Computed values

1. MgFePt2 [No. 123]: rVV10 longitudinal sound velocity vl (polycrystalline) 4.393 km s⁻¹, vt (polycrystal) 2.371 km s⁻¹, θD from elastic constants 317.8 K
2. MoPtNi2 [No. 139]: DFT (PBEsol) longitudinal sound velocity vl (polycrystalline) 5.552 km s⁻¹, vt (polycrystal) 2.815 km s⁻¹, θD from elastic constants 402.6 K